Computed values

At the PBEsol level, LiSi2P3 [Imm2, #44] shows a max. Γ phonon freq. (computed cell) of 519.4 1/cm.
At the PBEsol+D3(BJ) level, BiRbS2 [R3m, #160] shows an enthalpy of formation of -0.94 eV/atom.
According to PET-OMat-S (machine-learned potential), Ga2HgS2Se2 [C2, #5] (remark: without LO-TO splitting) has a highest phonon wavenumber at q = 0 (without LO–TO splitting) of 321 1/cm.
According to r2SCAN, PbS2 [I4/mcm, #140] has a frequency of the lowest Γ-point optical mode (negative values denote imaginary frequencies) of 42.35 1/cm.
According to r2SCAN, ordered In0.25Ga0.75P [Pm, #6] has a computed band gap E_g of 1.41 eV.
At the LDA level, Mg2Sr3BaAs4 [Cm, #8] shows a mixing energy relative to Ba2MgAs2 and Sr2MgAs2 in the Cmc21 structure of 15.47 meV atom⁻¹.
At the MACE-MPA-0 (machine-learned potential) level, Mo3V2 [R-3m, #166] shows a cell volume per atom of 14.8 A^3/atom.
According to PBEsol, PrGaSe2 [Pm] has a net magnetization of 0.50 Bohr magnetons per atom.
According to Hartree-Fock, ZnCd2MgO4 [P3m1, #156] has a computed band gap E_g of 9.29 eV.
According to evGW0@r2SCAN, BeBaPH [P3m1, #156] has a computed band gap E_g of 2.41 eV.
At the HSE06 level, AlIn6N6Sb [R3m, #160] shows a density of electronic states g(E) within roughly 0.4 eV on either side of the Fermi level of 0.085 states/eV per atom.
According to LDA, NiPt2Si6 [P-3m1, #164] has a cell volume per atom of 14.9 A^3/atom.
According to optB86b-vdW+U, MnLaSbO6 [P312, #149] (under biaxial strain of -1% in the (10-10) plane) has a net magnetization of 0.33 Bohr magnetons per atom.
At the r2SCAN+D3(BJ)-ATM level, AlKRbF5 [Pmmm, #47] shows a cell volume per atom of 16.8 A^3/atom.
According to MACE-MPA-0 (machine-learned potential), GaCu2Zr [P63/mmc, #194] has a compression modulus of 131 GPa.
According to HSE06, ScBaSiF [P4/nmm, #129] (under biaxial strain of -0.75% in the (100) plane) has a length of lattice vector c of 9.303 Å, a crystallographic density D_x of 3.819 g/cm^3, a mean nearest-neighbour (NN) spacing of 2.684 Å, a shortest Ba–X distance (X in the first shell) of 2.673 Å, a maximum first-shell bond length around barium of 2.692 Å and a perpendicular strain ε_⊥ along the (100) normal of 0.416 %.
According to MACE-MPA-0 (machine-learned potential), Ir6RuHf [P4/mmm, #123] has a VRH shear modulus G of 179.3 GPa, a polycrystalline Young's modulus (Hill) of 454.3 GPa, a C11 of 573.2 GPa, a C12 of 173.2 GPa, a C13 of 228.6 GPa and a C33 of 515.0 GPa.
According to RS-DDH, InGa3P2As2 [P3m1] (at 2 GPa) has a computed direct band gap of 1.330 eV.
According to PBEsol, InAuS2 [R-3m, #166] has a VRH shear modulus G of 14.95 GPa, a polycrystalline Young's modulus (Hill) of 41.71 GPa, a C11 of 74.50 GPa, a C12 of 36.16 GPa and a C13 of 57.02 GPa.
According to HSE06, Fr2Na3Cl5 [C2/m] has a cell volume per atom of 31.8 A^3/atom.
At the r2SCAN level, CdAg2GeTe4 [I-42m, #121] (using the Ag2CdSiTe4 cell parameters) shows a mean nearest-neighbour (NN) spacing of 2.676 Å and a mean distance between the germanium site and the 4 closest atoms of 2.612 Å.
According to PBEsol+D3(BJ), BaS3 [Aea2, #41] has an enthalpy of formation of -1.26 eV/atom.
According to GFN1-xTB (tight binding), AlP [P42/mnm] (-3% uniaxial strain along [001]) has an E(ε) − E(0) of 6.847 meV atom⁻¹ and an axial stress under uniaxial loading (tensile positive) of -3.316 GPa.
According to PBEsol, AlInSc2N4 [Cmmm, #65] has an orientationally averaged effective hole mass (harmonic average) of 0.301 mₑ, a VRH shear modulus G of 144.8 GPa, a polycrystalline Young's modulus (Hill) of 353.0 GPa, a Poisson's ratio (Voigt–Reuss–Hill average) of 0.219 and an aggregate compressional wave velocity V_P of 8.537 km/s.
According to WC, CuCd2Pt3 [P-3m1, #164] has an enthalpy of formation of -0.14 eV/atom.
According to sX-LDA, RbHI2 [I4/mcm, #140] (remark: without LO-TO splitting) has a highest phonon wavenumber at q = 0 (without LO–TO splitting) of 725 1/cm.
At the PET-OMat-S (machine-learned potential) level, Sn8AuAgIr2 [I4/mmm, #139] shows a VRH shear modulus G of 14.64 GPa, a polycrystalline Young's modulus (Hill) of 41.20 GPa, a max. Γ phonon freq. (computed cell) of 160.3 1/cm, a mixing energy relative to IrAuSn4 and IrAgSn4 in the P4/mmm structure of 1.636 meV atom⁻¹, a Poisson's ratio (Voigt–Reuss–Hill average) of 0.406 and an aggregate compressional wave velocity V_P of 3.134 km/s.
According to SOGGA, Hf4PtPd [P4/mmm] has a cell volume per atom of 18.6 A^3/atom.
At the r2SCAN level, Ti3ZrHf2N6 [C2/m, #12] (pressure: 6 GPa) shows a maximum first-shell bond length around nitrogen of 2.242 Å and a volumetric change of -2.091 %.
According to HSE06, MnLaSi3 [I4mm, #107] (remark: without LO-TO splitting) has a highest phonon wavenumber at q = 0 (without LO–TO splitting) of 420 1/cm.
At the r2SCAN level, InNi4Y [F-43m, #216] shows an enthalpy of formation of -0.37 eV/atom.
At the PBEsol level, Pd3Nb2 [Immm, #71] (-1.5% strain applied along the [010] axis) shows a computed band gap E_g of 0.00 eV.